Simulation summary

Task: estimate the HSE result for the barium lanthanum ruthenium germanide BaLaRu2Ge2 (space group P4mm).
Answer: density of electronic states g(E) within roughly 0.4 eV on either side of the Fermi level 0.504 states/eV per atom

Task: estimate the r²SCAN result for Cs2LiFeCl6 (space group Fm-3m) (remark: not the ground state; doubtful).
Answer: direction-averaged hole mass mh (harmonic mean) 1.224 mₑ

Task: estimate the PBEsol+D3(BJ) result for a bismuth atom occupying a magnesium lattice site (Bi_Mg) in zinc blende magnesium telluride (1/16 substitution) (remark: doubtful).
Answer: net μ_spin per cell 0.249 Bohr magnetons and largest local spin magnetic moment μ_spin 0.065 Bohr magnetons

Task: estimate the r²SCAN result for a neutral Hf vacancy (next to 2 C and 4 N) in Hf2Nb2CN3 (space group P4/mmm) (32-atom cell).
Answer: mean outward displacement of first-shell atoms from the defect site 0.010 angstrom and maximum host-atom displacement Δr_max 0.153 angstrom

Q: What does LAK give for Al2GaB3N6 (space group P31m)?
A: The electron effective mass m* is 0.64 mₑ.

Q: What does rMS-RPBEl give for a neutral copper vacancy (V_Cu) in Mg2NiCu3 intermetallic (space group R-3m) (cell size N_atoms = 24)?
A: The density of electronic states g(E) within roughly 0.4 eV on either side of the Fermi level is 0.424 states/eV per atom.

Task: estimate the r²SCAN+D3(BJ) result for Cu2Te (cuprous telluride) (space group Cmcm).
Answer: unit-cell edge length a 4.073 angstrom, lattice constant b 14.22 angstrom and lattice constant c 3.955 angstrom

Q: What does GGA-PBEsol give for a (110)-oriented surface of lithium scandium palladium germanide LiScPdGe (space group F-43m) (8.8 Å thick)?
A: The surface energy per unit area is 1.28 J/m^2.

Q: What does HSE give for a (111)-oriented surface of antifluorite dimagnesium carbide (18.8 Å thick)?
A: The mean NN distance is 2.343 angstrom, the film thickness (nucleus to nucleus) is 17.21 angstrom and the separation of the closest pair of atoms is 2.339 angstrom.

Task: estimate the GGA-PBEsol result for a neutral Mn-on-Cl antisite in a sheet of CaMnCl6 (32-atom cell) (remark: doubtful: a label or description may not fit the structure that was computed).
Answer: IP 6.36 eV

Q: What does HSE03 give for an iridium atom occupying a silver lattice site (Ir_Ag) in CuAl2-type AgIn2 (1/8 substitution)?
A: The density of electronic states g(E) within roughly 0.4 eV on either side of the Fermi level is 0.356 states/eV per atom.

Q: What does optB86b-vdW give for chalcopyrite silver aluminium sulfide?
A: The formation energy per atom is -0.87 eV per atom.

Q: What does r²SCAN+rVV10 give for a (100)-oriented surface of titanium vanadium oxide TiVO4 (space group Pmma) (7.6 Å thick)?
A: The density of electronic states g(E) within roughly 0.2 eV on either side of the Fermi level is 0.152 states/eV per atom, the spin polarisation in the vicinity of the Fermi level is 99.99 % and the largest local spin magnetic moment μ_spin is 1.232 Bohr magnetons.

Q: What does r²SCAN give for a (0001)-oriented surface of Ti2Pd2Sn intermetallic (space group R-3m) (14.2 Å thick)?
A: The mean NN distance is 2.677 angstrom, the film thickness (nucleus to nucleus) is 12.50 angstrom and the separation of the closest pair of atoms is 2.562 angstrom.

Q: What does HSE give for a nickel atom occupying a rhodium lattice site (Ni_Rh) (12-fold site) in LaSc2Rh9 intermetallic (space group C2/m) (1/27 substitution)?
A: The density of electronic states g(E) within roughly 0.4 eV on either side of the Fermi level is 0.633 states/eV per atom.

Task: estimate the r²SCAN+SOC result for a zinc atom occupying a molybdenum lattice site (Zn_Mo) in rhombohedral molybdenum diboride (1/8 substitution).
Answer: energy of substitution 2.83 eV

Q: What does HSE give for a neutral copper vacancy (V_Cu) in La2Ir2Cu intermetallic (space group C2/m) (30 atoms per supercell, pure elements as reference) (remark: doubtful: it includes the strain energy of another functional's geometry)?
A: The formation enthalpy is 1.13 eV.

Q: What does r²SCAN give for the hafnium selenide Hf3Se4 (space group C2/m)?
A: The atomic volume is 21.9 Å^3/atom.

Q: What does LDA give for a (110)-oriented surface of Sc4AgZn intermetallic (space group P4/mmm) (6.9 Å thick)?
A: The density of electronic states g(E) within roughly 0.2 eV on either side of the Fermi level is 1.504 states/eV per atom.

Task: estimate the LDA result for Al3B2As5 (space group I-4m2).
Answer: calculated band gap 0.63 eV

Task: estimate the rev-vdW-DF2 result for a zinc atom occupying a tin lattice site (Zn_Sn) in CaPd2Sn intermetallic (space group P63/mmc) (1/8 substitution).
Answer: density of electronic states g(E) within roughly 0.4 eV on either side of the Fermi level 0.488 states/eV per atom

Task: estimate the HSE12s result for a (110)-oriented surface of NaCNS (space group Pnma) (9.6 Å thick).
Answer: CBM depth below vacuum 1.78 eV

Q: What does GAM give for Li3Tl2Br5 (space group C2/m)?
A: The direction-averaged hole mass mh (harmonic mean) is 0.704 mₑ.

Task: estimate the r²SCAN+rVV10 result for a (101)-oriented surface of aluminum silicide Al8Si (space group I4/mmm) (3.6 Å thick).
Answer: work function 4.55 eV

Q: What does GGA-PBEsol give for a neutral molybdenum vacancy (V_Mo) (site 1 of 2) in tungsten molybdenum aluminum nitride WMo2AlN4 (space group P3m1) (cell size N_atoms = 32)?
A: The density of electronic states g(E) within roughly 0.4 eV on either side of the Fermi level is 0.447 states/eV per atom.

Task: estimate the HSE result for a (11-20)-oriented surface of ordered In0.5Ga0.5F3 (space group R-3) (10.3 Å thick).
Answer: IP 11.46 eV

Task: estimate the GGA-PBEsol result for the vanadium tungsten oxide V3WO8 (space group Immm) (remark: doubtful: the cell and its end members may not have kept one structure).
Answer: mixing enthalpy with respect to P42/mnm VO2 and P42/mnm WO2 -34.03 meV per atom

Q: What does LDA give for a (110)-cut slab of cesium rubidium scandium fluoride Cs2RbScF6 (roughly 13 angstroms thick, using the ordered phase's crystallographic axes, outermost fluorine atoms replaced by hydrogen)?
A: The IP is 4.56 eV.

Q: What does HSEsol give for Li10Ga2SeS7 (space group Pm) (far pair)?
A: The calculated largest Eg near the Fermi energy is 3.700 eV and the calculated energy gap between occupied and unoccupied states is 3.700 eV.

Q: What does r²SCAN give for a neutral Ba vacancy in BaO6Br2 (space group C2/c) (36-atom cell)?
A: The net μ_spin per cell is 2 Bohr magnetons and the largest local spin magnetic moment μ_spin is 0.135 Bohr magnetons.

Task: estimate the r²SCAN result for a manganese atom occupying a niobium lattice site (Mn_Nb) in rock salt niobium monocarbide (space group Fm-3m) (1/16 substitution).
Answer: unit-cell edge length a 4.471 angstrom, mean dopant–neighbour distance over the 6 closest atoms 2.199 angstrom and relative change in mean atomic volume -0.731 %

Q: What does r²SCAN+SOC give for Ag3Cu intermetallic (space group P4/nmm)?
A: The density of electronic states g(E) within roughly 0.4 eV on either side of the Fermi level is 0.282 states/eV per atom.